Calculated properties

the reactant-side complex (MoOF<sub>4</sub> + SiH<sub>3</sub>OH → MoO(OSiH<sub>3</sub>)F<sub>3</sub> + HF, gas phase) (singlet; second reactant: a molecular model of a lone silanol, in its smallest model; surface modeled: silica) was studied in PBE0-D3(BJ)//ωB97X-D3(BJ) (remark: not checked against measurements), where its ΔH_298 with respect to the isolated reactants equals -57.8 kJ mol⁻¹.